First-principles data

Formula & Symmetry & Functional & Remark & Result \\
\hline
Ba$_{3}$GaSn$_{3}$ & #12 & r²SCAN & - & C$_{11}$ 49.8 GPa; C$_{12}$ 18.0 GPa; C$_{13}$ 14.9 GPa; C$_{22}$ 49.2 GPa; C$_{23}$ 20.6 GPa; C$_{33}$ 70.6 GPa \\
SrCrVO5 & C2/c & r2SCAN+U & elastically unstable & C$_{44}$ 6.9 GPa; C$_{55}$ 64.6 GPa; C$_{66}$ 37.3 GPa; C$_{15}$ 40.4 GPa; C$_{25}$ -4.4 GPa; C$_{35}$ -22.7 GPa \\
SrZrAs$_{2}$ & #166 & r2SCAN+rVV10 & - & C$_{11}$ 136 GPa; C$_{12}$ 35.9 GPa; C$_{13}$ 49.7 GPa; C$_{33}$ 132 GPa; C$_{44}$ 63.9 GPa; C$_{14}$ 22.9 GPa \\
C$_{11}$H$_{12}$AgBrN$_{2}$ & #2 & r2SCAN+rVV10 & - & C$_{44}$ 8.4 GPa; C$_{55}$ 3.6 GPa; C$_{66}$ 5.7 GPa; C$_{14}$ -0.1 GPa; C$_{15}$ 2.0 GPa; C$_{16}$ 0.3 GPa \\
Na$_{3}$Ca$_{2}$OsO$_{6}$ & #12 & r²SCAN & - & C$_{46}$ -6.7 GPa \\
Nd2Mo4O15 & P-1 & r²SCAN & - & C$_{44}$ 18.0 GPa; C$_{55}$ 14.0 GPa; C$_{66}$ 22.3 GPa; C$_{14}$ -0.4 GPa; C$_{15}$ 15.1 GPa; C$_{16}$ -11.9 GPa \\
BaSrSnO$_{4}$ & #63 & r²SCAN & - & C$_{44}$ 51.6 GPa; C$_{55}$ 80.8 GPa; C$_{66}$ 45.6 GPa \\
Zr$_{4}$CoCuAs$_{2}$ & #6 & r²SCAN & - & C$_{44}$ 111 GPa; C$_{55}$ 75.5 GPa; C$_{66}$ 87.8 GPa; C$_{15}$ -12.3 GPa; C$_{25}$ 6.3 GPa; C$_{35}$ -9.6 GPa \\
Mn$_{2}$FeGa & #123 & r²SCAN & - & C$_{11}$ 155 GPa; C$_{12}$ 69.7 GPa; C$_{13}$ 81.3 GPa; C$_{33}$ 116 GPa; C$_{44}$ 109 GPa; C$_{66}$ 76.1 GPa \\
trititanium aluminide (Ti$_{3}$Al) & #223 & r²SCAN & - & C$_{11}$ 204 GPa; C$_{12}$ 64.7 GPa; C$_{44}$ 55.3 GPa \\
TiV$_{2}$Te$_{6}$ & #12 & r2SCAN+rVV10 & - & C$_{44}$ 18.1 GPa; C$_{55}$ 14.6 GPa; C$_{66}$ 21.4 GPa; C$_{15}$ 1.6 GPa; C$_{25}$ 5.9 GPa; C$_{35}$ 8.7 GPa \\
Ag$_{5}$Hg$_{4}$P$_{8}$Cl$_{5}$ & #12 & r²SCAN & - & C$_{44}$ 11.6 GPa; C$_{55}$ 14.1 GPa; C$_{66}$ 34.9 GPa; C$_{15}$ -3.2 GPa; C$_{25}$ 2.4 GPa; C$_{35}$ 2.2 GPa \\